- Sr2Mg3O5 (space group C2/m): r2SCAN crystallographic density Dx 4.25 g cm⁻³, formation energy with respect to competing phases 123 meV per atom, cohesive energy of the solid 5.14 eV/atom
- CaLaO2 (space group P-3m1): r2SCAN ΔEf -3.11 eV/atom